Calculated properties

formula  space group  method  remark  result
CuSnS3  #11  rev-vdW-DF2  -  mean distance from Cu to its 4 nearest neighbours 2.323 Å
Mg2Co3CuO6  #6  r2SCAN  not the ground state  mean distance from Cu to its 4 nearest neighbours 2.042 Å; mean distance from Co to its 4 nearest neighbours 2.087 Å
Li2CuSbS4  #7  PBEsol  -  mean distance from Cu to its 4 nearest neighbours 2.267 Å; mean distance from Li to its 4 nearest neighbours 2.430 Å
CuAgZnSiSe2Te2  #5  HSE06  -  mean distance from Cu to its 4 nearest neighbours 2.517 Å; mean distance from Ag to its 4 nearest neighbours 2.688 Å
Cu3AgHg2Si2Se4Te4  #5  r2SCAN  -  mean distance from Cu to its 4 nearest neighbours 2.540 Å; mean distance from Ag to its 4 nearest neighbours 2.682 Å
Cu3AgSb4S8  #6  HSE06  -  mean distance from Cu to its 4 nearest neighbours 2.339 Å; mean distance from Ag to its 4 nearest neighbours 2.559 Å
CuAg3Zn2Zr2Se8  #5  PBEsol  -  mean distance from Cu to its 4 nearest neighbours 2.382 Å; mean distance from Ag to its 4 nearest neighbours 2.606 Å
Li10CuAgO8  #12  HSE06  -  mean distance from Cu to its 4 nearest neighbours 1.858 Å; mean distance from Ag to its 4 nearest neighbours 1.978 Å